First-principles data

orthorhombic MoSnPb [Ima2] by HSE -> longitudinal wave speed c$_{L}$ in a polycrystal 4.651 km s⁻¹, aggregate shear-wave velocity V$_{S}$ 2.799 km s⁻¹, Debye temperature (elastic) 332.2 K
SbSBr [C2/m], at 4 GPa by MACE-MPA-0+D3(BJ) (machine-learned potential) (remark: without LO-TO splitting) -> top zone-centre optical mode 331 cm^-1
cubic ordered Sc$_{3}$Sn$_{0.5}$Si$_{0.5}$O [Fm$\bar{3}$m] by HSE12s -> compression modulus 115 GPa
rhombohedral SbTlF$_{6}$ [R$\bar{3}$] by SevenNet-l3i5 (machine-learned potential) (remark: without LO-TO splitting) -> top zone-centre optical mode 596 cm^-1
cubic RbNa$_{2}$Bi [Fm$\bar{3}$m] by CAM-B3LYP -> calculated E$_{g}$ (direct) 2.510 eV
orthorhombic IrAl$_{7}$ [Cmmm] by DFT-LDA -> DOS within ~0.2 eV of E$_{F}$ 0.313 states/eV per atom
Cd5SSe4 [I-4m2] by Stillinger-Weber (force field) -> elastic tensor component C$_{44}$ 37.64 GPa, Poisson's ratio (Voigt–Reuss–Hill average) 0.250, longitudinal wave speed c$_{L}$ in a polycrystal 4.212 km s⁻¹, aggregate shear-wave velocity V$_{S}$ 2.432 km s⁻¹, Debye temperature (elastic) 267.7 K
AgInSn2 [P4/mmm] by WC -> V/N 24.1 Å3/atom
hexagonal Hf$_{2}$Ti$_{2}$Al$_{3}$ [P6/mmm] by mBEEF -> DOS within ~0.2 eV of E$_{F}$ 0.478 states/eV per atom
YAuO2 [R-3m] by HSE (remark: doubtful: two programs disagree under PBEsol) -> average nearest-neighbor distance 2.084 Å, unit cell dimension c 18.07 Å, Au-site bond length averaged over the 2 nearest neighbours 2.019 Å
rhombohedral La$_{2}$TiTe [R$\bar{3}$m] by r²SCAN (remark: not the ground state) -> E$_{f}$ -0.52 eV atom⁻¹
triclinic AuInTe$_{2}$ [P1], +0.8% biaxial strain in the (001) plane by GGA-PBEsol (remark: without LO-TO splitting) -> top zone-centre optical mode 181 cm^-1
Zr2RuCo3 [R-3m] by GGA-PBEsol -> DOS within ~0.2 eV of E$_{F}$ 1.141 states/eV per atom, G$_{Hill}$ 90.09 GPa, Hill-averaged Young's modulus 237.2 GPa, elastic tensor component C$_{11}$ 339.1 GPa, elastic tensor component C$_{12}$ 152.8 GPa, elastic tensor component C$_{13}$ 149.9 GPa
LaY2Cu [P4mm] by SevenNet-l3i5 (machine-learned potential) (remark: without LO-TO splitting) -> top zone-centre optical mode 128 cm^-1
trigonal ordered ZrS$_{0.5}$Se$_{1.5}$ [P$\bar{3}$m1] by HSE -> average electron effective mass 0.49 m₀
rhombohedral YCuZn$_{4}$ [R3m] by r²SCAN -> E$_{f}$ -0.18 eV atom⁻¹